Relaxed structures from a DFT study of these cases:
- a bilayer of α-In2Se3-type In2Te3 (fourfold side down) on α-In2Se3-type In2Te3 (fourfold side up) in AcBbA BcCaB stacking; sites lettered from the bottom, anions in capitals
- a bilayer of α-In2Se3-type In2Te3 (fourfold side down) on α-In2Se3-type In2Te3 (fourfold side up) midway between AcBbA BcCaB and AcBbA CaAbC stacking; sites lettered from the bottom, anions in capitals
- a bilayer of α-In2Se3-type In2Te3 (fourfold side down) on α-In2Se3-type In2Te3 (fourfold side up) in AcBbA AbBcA stacking; sites lettered from the bottom, anions in capitals
- a bilayer of α-In2Se3-type In2Te3 (fourfold side down) on α-In2Se3-type In2Te3 (fourfold side up) sliding from AcBbA BcCaB to AcBbA CaAbC stacking; sites lettered from the bottom, anions in capitals
- a bilayer of α-In2Se3-type In2Te3 (fourfold side down) on α-In2Se3-type In2Te3 (fourfold side up) with its upper layer shifted 5/12 of the cell's long diagonal from AcBbA AbBcA stacking; sites lettered from the bottom, anions in capitals

They can include metastable forms, forms that only their symmetry keeps from distorting, and reference structures, such as a clean host or a free molecule. Many lattices were held, and may come from another functional.

A free-standing sheet (4 In and 6 Te atoms), relaxed in r2SCAN+rVV10:
10
Lattice="3.7448 -2.1621 0 3.7448 2.1621 0 0 0 32" pbc="T T F"
Te 0 0 6.517
In 4.993 0 7.983
Te 2.497 0 9.784
In 2.497 0 12.505
Te 0 0 13.869
Te 0 0 18.131
In 2.497 0 19.495
Te 2.497 0 22.216
In 4.993 0 24.017
Te 0 0 25.483

A free-standing sheet (4 In and 6 Te atoms), relaxed in r2SCAN+rVV10 with the layers' lateral shift held:
10
Lattice="3.7448 -2.1621 0 3.7448 2.1621 0 0 0 32" pbc="T T F"
Te 0.955 0 7.184
In 6.021 0 8.637
Te 3.002 0 10.642
In 1.231 0 12.812
Te 6.265 0 14.224
Te 1.253 0 17.564
In 3.748 0 18.925
Te 3.744 0 21.648
In 6.238 0 23.449
Te 1.245 0 24.917

A free-standing sheet (4 In and 6 Te atoms), relaxed in r2SCAN+rVV10:
10
Lattice="3.7448 -2.1621 0 3.7448 2.1621 0 0 0 32" pbc="T T F"
Te 0 0 6.958
In 4.993 0 8.424
Te 2.497 0 10.225
In 2.497 0 12.946
Te 0 0 14.31
Te 2.497 0 17.691
In 4.993 0 19.053
Te 4.993 0 21.775
In 0 0 23.576
Te 2.497 0 25.042

A free-standing sheet (4 In and 6 Te atoms), relaxed in r2SCAN+rVV10 with the layers' lateral shift held:
10
Lattice="3.7448 -2.1621 0 3.7448 2.1621 0 0 0 32" pbc="T T F"
Te 7.405 0 6.928
In 4.906 0 8.394
Te 2.459 0 10.198
In 2.602 0 12.915
Te 0.104 0 14.279
Te 3.031 0 17.721
In 5.53 0 19.084
Te 5.649 0 21.803
In 0.699 0 23.606
Te 3.191 0 25.072

A free-standing sheet (4 In and 6 Te atoms), relaxed in r2SCAN+rVV10 with the layers' lateral shift held:
10
Lattice="3.7448 -2.1621 0 3.7448 2.1621 0 0 0 32" pbc="T T F"
Te 7.482 0 6.875
In 4.985 0 8.341
Te 2.49 0 10.143
In 2.51 0 12.864
Te 0.009 0 14.228
Te 3.754 0 17.772
In 6.255 0 19.136
Te 6.234 0 21.857
In 1.24 0 23.659
Te 3.737 0 25.125

A free-standing sheet (2 In and 3 Te atoms), relaxed in r2SCAN+rVV10:
5
Lattice="3.7186 -2.1621 0 3.7186 2.1621 0 0 0 22" pbc="T T F"
Te 0.007 0 7.316
In 2.493 0 8.687
Te 2.471 0 11.406
In 4.949 0 13.212
Te 7.434 0 14.684

A free-standing sheet (2 In and 3 Te atoms), relaxed in r2SCAN+rVV10:
5
Lattice="3.771 -2.1621 0 3.771 2.1621 0 0 0 22" pbc="T T F"
Te 7.535 0 7.334
In 2.499 0 8.688
Te 2.522 0 11.409
In 5.038 0 13.207
Te 0.004 0 14.667

A free-standing sheet (4 In and 6 Te atoms), relaxed in rev-vdW-DF2:
10
Lattice="3.7648 -2.1736 0 3.7648 2.1736 0 0 0 33" pbc="T T F"
Te 0 0 7
In 5.02 0 8.486
Te 2.51 0 10.285
In 2.51 0 13.036
Te 0 0 14.424
Te 0 0 18.576
In 2.51 0 19.964
Te 2.51 0 22.715
In 5.02 0 24.514
Te 0 0 26

A free-standing sheet (4 In and 6 Te atoms), relaxed in rev-vdW-DF2 with the layers' lateral shift held:
10
Lattice="3.7648 -2.1736 0 3.7648 2.1736 0 0 0 33" pbc="T T F"
Te 1.035 0 7.787
In 6.119 0 9.254
Te 3.116 0 11.279
In 1.12 0 13.34
Te 6.179 0 14.806
Te 1.224 0 17.929
In 3.735 0 19.308
Te 3.775 0 22.068
In 6.301 0 23.865
Te 1.28 0 25.361

A free-standing sheet (4 In and 6 Te atoms), relaxed in rev-vdW-DF2:
10
Lattice="3.7648 -2.1736 0 3.7648 2.1736 0 0 0 33" pbc="T T F"
Te 0 0 7.462
In 5.02 0 8.948
Te 2.51 0 10.747
In 2.51 0 13.498
Te 0 0 14.889
Te 2.51 0 18.114
In 5.02 0 19.501
Te 5.02 0 22.252
In 0 0 24.051
Te 2.51 0 25.537

A free-standing sheet (4 In and 6 Te atoms), relaxed in rev-vdW-DF2 with the layers' lateral shift held:
10
Lattice="3.7648 -2.1736 0 3.7648 2.1736 0 0 0 33" pbc="T T F"
Te 7.423 0 7.439
In 4.911 0 8.925
Te 2.461 0 10.728
In 2.643 0 13.472
Te 0.131 0 14.863
Te 3.014 0 18.14
In 5.527 0 19.527
Te 5.695 0 22.272
In 0.728 0 24.074
Te 3.232 0 25.56

A free-standing sheet (4 In and 6 Te atoms), relaxed in rev-vdW-DF2 with the layers' lateral shift held:
10
Lattice="3.7648 -2.1736 0 3.7648 2.1736 0 0 0 33" pbc="T T F"
Te 7.518 0 7.379
In 5.008 0 8.865
Te 2.499 0 10.664
In 2.53 0 13.414
Te 0.014 0 14.803
Te 3.779 0 18.197
In 6.295 0 19.586
Te 6.264 0 22.336
In 1.243 0 24.135
Te 3.753 0 25.621

A free-standing sheet (2 In and 3 Te atoms), relaxed in rev-vdW-DF2:
5
Lattice="3.7385 -2.1736 0 3.7385 2.1736 0 0 0 22" pbc="T T F"
Te 0.009 0 7.282
In 2.509 0 8.674
Te 2.481 0 11.422
In 4.974 0 13.226
Te 7.472 0 14.718

A free-standing sheet (2 In and 3 Te atoms), relaxed in rev-vdW-DF2:
5
Lattice="3.7912 -2.1736 0 3.7912 2.1736 0 0 0 22" pbc="T T F"
Te 7.571 0 7.301
In 2.508 0 8.676
Te 2.539 0 11.426
In 5.068 0 13.22
Te 0.007 0 14.7

A free-standing sheet (4 In and 6 Te atoms), relaxed in optB86b-vdW:
10
Lattice="3.7553 -2.1681 0 3.7553 2.1681 0 0 0 33" pbc="T T F"
Te 0 0 7.007
In 5.007 0 8.495
Te 2.504 0 10.293
In 2.504 0 13.04
Te 0 0 14.43
Te 0 0 18.57
In 2.504 0 19.96
Te 2.504 0 22.707
In 5.007 0 24.505
Te 0 0 25.993

A free-standing sheet (4 In and 6 Te atoms), relaxed in optB86b-vdW with the layers' lateral shift held:
10
Lattice="3.7553 -2.1681 0 3.7553 2.1681 0 0 0 33" pbc="T T F"
Te 1.038 0 7.798
In 6.108 0 9.266
Te 3.12 0 11.288
In 1.106 0 13.336
Te 6.152 0 14.806
Te 1.214 0 17.924
In 3.718 0 19.305
Te 3.769 0 22.062
In 6.29 0 23.858
Te 1.282 0 25.356

A free-standing sheet (4 In and 6 Te atoms), relaxed in optB86b-vdW:
10
Lattice="3.7553 -2.1681 0 3.7553 2.1681 0 0 0 33" pbc="T T F"
Te 0 0 7.467
In 5.007 0 8.955
Te 2.504 0 10.753
In 2.504 0 13.5
Te 0 0 14.894
Te 2.504 0 18.11
In 5.007 0 19.499
Te 5.007 0 22.246
In 0 0 24.045
Te 2.504 0 25.532

A free-standing sheet (4 In and 6 Te atoms), relaxed in optB86b-vdW with the layers' lateral shift held:
10
Lattice="3.7553 -2.1681 0 3.7553 2.1681 0 0 0 33" pbc="T T F"
Te 7.401 0 7.444
In 4.895 0 8.931
Te 2.452 0 10.732
In 2.641 0 13.473
Te 0.136 0 14.866
Te 2.997 0 18.136
In 5.504 0 19.526
Te 5.686 0 22.267
In 0.734 0 24.068
Te 3.231 0 25.556

A free-standing sheet (4 In and 6 Te atoms), relaxed in optB86b-vdW with the layers' lateral shift held:
10
Lattice="3.7553 -2.1681 0 3.7553 2.1681 0 0 0 33" pbc="T T F"
Te 7.499 0 7.382
In 4.995 0 8.869
Te 2.492 0 10.667
In 2.524 0 13.414
Te 0.015 0 14.806
Te 3.77 0 18.194
In 6.28 0 19.586
Te 6.248 0 22.333
In 1.239 0 24.131
Te 3.744 0 25.618

A free-standing sheet (2 In and 3 Te atoms), relaxed in optB86b-vdW:
5
Lattice="3.729 -2.1681 0 3.729 2.1681 0 0 0 22" pbc="T T F"
Te 0.009 0 7.282
In 2.503 0 8.678
Te 2.475 0 11.422
In 4.962 0 13.224
Te 7.454 0 14.718

A free-standing sheet (2 In and 3 Te atoms), relaxed in optB86b-vdW:
5
Lattice="3.7816 -2.1681 0 3.7816 2.1681 0 0 0 22" pbc="T T F"
Te 7.552 0 7.301
In 2.502 0 8.68
Te 2.533 0 11.425
In 5.055 0 13.219
Te 0.006 0 14.699

A free-standing sheet (4 In and 6 Te atoms), relaxed in LDA:
10
Lattice="3.693 -2.1322 0 3.693 2.1322 0 0 0 32" pbc="T T F"
Te 0 0 6.676
In 4.924 0 8.137
Te 2.462 0 9.894
In 2.462 0 12.598
Te 0 0 13.96
Te 0 0 18.04
In 2.462 0 19.402
Te 2.462 0 22.106
In 4.924 0 23.863
Te 0 0 25.324

A free-standing sheet (4 In and 6 Te atoms), relaxed in LDA with the layers' lateral shift held:
10
Lattice="3.693 -2.1322 0 3.693 2.1322 0 0 0 32" pbc="T T F"
Te 1.043 0 7.552
In 6.019 0 8.99
Te 3.124 0 10.97
In 1.046 0 12.927
Te 6.002 0 14.391
Te 1.174 0 17.322
In 3.638 0 18.674
Te 3.713 0 21.396
In 6.201 0 23.15
Te 1.277 0 24.628

A free-standing sheet (4 In and 6 Te atoms), relaxed in LDA:
10
Lattice="3.693 -2.1322 0 3.693 2.1322 0 0 0 32" pbc="T T F"
Te 0 0 7.173
In 4.924 0 8.634
Te 2.462 0 10.391
In 2.462 0 13.096
Te 0 0 14.465
Te 2.462 0 17.539
In 4.924 0 18.903
Te 4.924 0 21.608
In 0 0 23.365
Te 2.462 0 24.826

A free-standing sheet (4 In and 6 Te atoms), relaxed in LDA with the layers' lateral shift held:
10
Lattice="3.693 -2.1322 0 3.693 2.1322 0 0 0 32" pbc="T T F"
Te 7.296 0 7.141
In 4.831 0 8.602
Te 2.416 0 10.362
In 2.577 0 13.062
Te 0.114 0 14.43
Te 2.978 0 17.572
In 5.446 0 18.937
Te 5.578 0 21.638
In 0.695 0 23.398
Te 3.153 0 24.858

A free-standing sheet (4 In and 6 Te atoms), relaxed in LDA with the layers' lateral shift held:
10
Lattice="3.693 -2.1322 0 3.693 2.1322 0 0 0 32" pbc="T T F"
Te 7.375 0 7.081
In 4.912 0 8.542
Te 2.451 0 10.299
In 2.482 0 13.003
Te 0.014 0 14.369
Te 3.707 0 17.631
In 6.175 0 18.997
Te 6.144 0 21.701
In 1.219 0 23.458
Te 3.682 0 24.919

A free-standing sheet (2 In and 3 Te atoms), relaxed in LDA:
5
Lattice="3.6672 -2.1322 0 3.6672 2.1322 0 0 0 22" pbc="T T F"
Te 0.012 0 7.351
In 2.465 0 8.717
Te 2.431 0 11.419
In 4.876 0 13.182
Te 7.328 0 14.649

A free-standing sheet (2 In and 3 Te atoms), relaxed in LDA:
5
Lattice="3.7189 -2.1322 0 3.7189 2.1322 0 0 0 22" pbc="T T F"
Te 7.429 0 7.37
In 2.463 0 8.719
Te 2.49 0 11.423
In 4.969 0 13.176
Te 0.004 0 14.63

A free-standing sheet (4 In and 6 Te atoms), relaxed in r2SCAN+rVV10 with the layers' lateral shift held:
10
Lattice="3.7448 -2.1621 0 3.7448 2.1621 0 0 0 32" pbc="T T F"
Te 3.728 2.034 6.857
In 4.972 -0.135 8.323
Te 2.481 -0.059 10.131
In 2.525 0.161 12.842
Te 3.77 -2.002 14.206
Te 3.77 0.38 17.794
In 6.27 0.38 19.158
Te 6.226 0.599 21.869
In 1.228 0.675 23.677
Te 3.728 0.668 25.143
